formula & symmetry & case & theory & remark & result \\
\hline
trigonal Ge₃Sn₂C₃ & P3m1 & - & r²SCAN & - & density of states N(E) averaged over approximately EF ± 0.2 eV 0.168 states/eV per atom \\
LaAu & Cmcm & - & GGA-PBEsol & - & density of states N(E) averaged over approximately EF ± 0.2 eV 0.726 states/eV per atom; Fermi-surface average of vF 4.386 10⁵ m/s \\
trigonal NiCuAl₃ & P-3m1 & - & GGA-PBE & - & density of states N(E) averaged over approximately EF ± 0.2 eV 0.191 states/eV per atom \\
hexagonal HfZrWC & P-6m2 & uniaxial [0001] strain of -1% & GGA-PBEsol & - & density of states N(E) averaged over approximately EF ± 0.2 eV 0.875 states/eV per atom; elastic strain energy 1.257 meV/atom; σ (uniaxial, tension positive) -2.316 GPa \\
Bi2Sb2As3Br3 & Cm & -1.2% uniaxial strain along [010] & PBE+D3(BJ) & - & density of states N(E) averaged over approximately EF ± 0.2 eV 0.257 states/eV per atom; elastic strain energy 0.467 meV/atom; σ (uniaxial, tension positive) -0.478 GPa \\
theta-CuGa₂ & P4/mmm & - & PW91 & - & density of states N(E) averaged over approximately EF ± 0.2 eV 0.262 states/eV per atom; Fermi-surface average of vF 10.65 10⁵ m/s \\
trigonal GeSSe & P3m1 & - & PBE+D3(BJ) & - & density of states N(E) averaged over approximately EF ± 0.2 eV 0.207 states/eV per atom; VRH shear modulus G 20.33 GPa; Young's modulus (Voigt–Reuss–Hill average) 51.97 GPa; elastic constant C11 119.9 GPa; elastic constant C12 54.99 GPa; elastic constant C13 13.54 GPa \\
cubic TaW & Pm-3m & - & RPBE & - & density of states N(E) averaged over approximately EF ± 0.2 eV 0.738 states/eV per atom; Fermi-surface average of vF 6.698 10⁵ m/s \\
rhombohedral Li₂BiNbS₆ & R3 & - & GGA-PBEsol & - & density of states N(E) averaged over approximately EF ± 0.2 eV 0.656 states/eV per atom \\
trigonal VPt₂Se₄Te₂ & P-3m1 & biaxial ε∥ = +1%, (0001) plane & PBE+D3(BJ) & - & density of states N(E) averaged over approximately EF ± 0.2 eV 0.516 states/eV per atom; spin polarization near the Fermi level 68.69 %; maximum atom-resolved spin moment 1.683 Bohr magnetons; elastic strain energy 1.852 meV/atom; average in-plane stress (tensile positive) 1.359 GPa \\
trigonal ReMoS₂Te₂ & P3m1 & biaxially strained by +2% in the (0001) plane, cell otherwise fixed & PBE+D3(BJ) & - & density of states N(E) averaged over approximately EF ± 0.2 eV 0.501 states/eV per atom; elastic strain energy 7.948 meV/atom; average in-plane stress (tensile positive) 3.270 GPa \\
rhombohedral Ti₄C₃N & R-3m & biaxial ε∥ = -0.75%, (0001) plane & GGA-PBE & - & density of states N(E) averaged over approximately EF ± 0.2 eV 0.213 states/eV per atom; elastic strain energy 2.210 meV/atom; average in-plane stress (tensile positive) -4.484 GPa \\
orthorhombic Co₂Pd & Immm & biaxially strained by +3% in the (001) plane, cell otherwise fixed & GGA-PBEsol & - & density of states N(E) averaged over approximately EF ± 0.2 eV 1.219 states/eV per atom; Fermi-surface average of vF 2.744 10⁵ m/s; spin polarization near the Fermi level -76.38 %; maximum atom-resolved spin moment 1.810 Bohr magnetons; average in-plane stress (tensile positive) 12.93 GPa \\
rhombohedral TiW₄ & R-3m & - & SCAN & - & density of states N(E) averaged over approximately EF ± 0.2 eV 0.440 states/eV per atom \\
tetragonal Hg₂PbP₂ & P-4m2 & at a pressure of 6 GPa & AM05 & - & density of states N(E) averaged over approximately EF ± 0.2 eV 0.403 states/eV per atom \\
cubic LiRhZn₂ & Fm-3m & - & MS2 & - & density of states N(E) averaged over approximately EF ± 0.2 eV 0.313 states/eV per atom; Fermi-surface average of vF 8.666 10⁵ m/s \\
monoclinic RhCoAu₂ & C2/m & in the unit cell of RhCoPt₂ & GGA-PBEsol & - & density of states N(E) averaged over approximately EF ± 0.2 eV 1.184 states/eV per atom; Fermi-surface average of vF 2.926 10⁵ m/s; spin polarization near the Fermi level -56.08 %; maximum atom-resolved spin moment 1.799 Bohr magnetons \\
NbSeTe & - & sheet, on the lattice of ReSeTe & GGA-PBE & - & density of states N(E) averaged over approximately EF ± 0.2 eV 0.675 states/eV per atom \\
rhombohedral Zr₂Ta₃C₅ & R-3m & - & GGA-PBE & - & density of states N(E) averaged over approximately EF ± 0.2 eV 0.272 states/eV per atom \\
CoNiO₄ & - & sheet, uniaxial Δa/a0 = +2% at fixed transverse dimensions, with a the shortest lattice vector & WC & - & density of states N(E) averaged over approximately EF ± 0.2 eV 0.455 states/eV per atom; spin polarization near the Fermi level -89.01 %; maximum atom-resolved spin moment 0.760 Bohr magnetons; elastic strain energy 4.121 meV/atom; 2D uniaxial stress σ (positive in tension) 2.795 N/m \\
orthorhombic CoCu₃ & Cmmm & - & vdW-DF-C09 & - & density of states N(E) averaged over approximately EF ± 0.2 eV 0.713 states/eV per atom; Fermi-surface average of vF 3.872 10⁵ m/s; spin polarization near the Fermi level -51.43 %; maximum atom-resolved spin moment 1.479 Bohr magnetons \\
tetragonal FeCoB₂ & I-4m2 & - & r²SCAN & - & density of states N(E) averaged over approximately EF ± 0.2 eV 0.313 states/eV per atom; spin polarization near the Fermi level -42.77 %; maximum atom-resolved spin moment 1.852 Bohr magnetons \\
tetragonal Ag₃Pd₃Sb₂ & I-4m2 & - & AM05 & - & density of states N(E) averaged over approximately EF ± 0.2 eV 0.491 states/eV per atom \\
MnP-type nickel monogermanide & - & biaxial ε∥ = +1.6%, (010) plane & GGA-PBE & - & density of states N(E) averaged over approximately EF ± 0.2 eV 0.311 states/eV per atom; average in-plane stress (tensile positive) 2.061 GPa \\
tetragonal ZnAl₂SiO₆ & P4/mmm & - & r²SCAN & - & density of states N(E) averaged over approximately EF ± 0.2 eV 0.114 states/eV per atom \\
tetragonal La₂RuAlO₆ & P4/mmm & at a pressure of 16 GPa & r²SCAN & - & density of states N(E) averaged over approximately EF ± 0.2 eV 0.241 states/eV per atom \\
hexagonal nickel monoselenide & - & - & rev-vdW-DF2 & - & density of states N(E) averaged over approximately EF ± 0.2 eV 0.644 states/eV per atom; Fermi-surface average of vF 4.101 10⁵ m/s; ΔE (vs. R3m phase) 40.44 meV/atom \\
tetragonal Sr₂MnVO₆ & P4/mmm & - & GGA-PBE & - & density of states N(E) averaged over approximately EF ± 0.2 eV 0.210 states/eV per atom; spin polarization near the Fermi level -23.69 %; maximum atom-resolved spin moment 2.864 Bohr magnetons \\
trigonal MnFeAsCl & P3m1 & at a pressure of 4 GPa & GGA-PBE & doubtful & density of states N(E) averaged over approximately EF ± 0.2 eV 0.412 states/eV per atom; spin polarization near the Fermi level 42.70 % \\
hexagonal Ti₆GaBSb & P-6 & at a pressure of 4 GPa & GGA-PBEsol & - & density of states N(E) averaged over approximately EF ± 0.2 eV 0.658 states/eV per atom \\
CuI2 & - & sheet & r2SCAN+rVV10 & - & density of states N(E) averaged over approximately EF ± 0.2 eV 0.813 states/eV per atom \\
cubic BaTiS₃ (barium titanium trisulfide) & Pm-3m & - & GGA-PBEsol & - & density of states N(E) averaged over approximately EF ± 0.2 eV 0.252 states/eV per atom; ΔE (vs. Amm2 phase) 0.69 meV/atom \\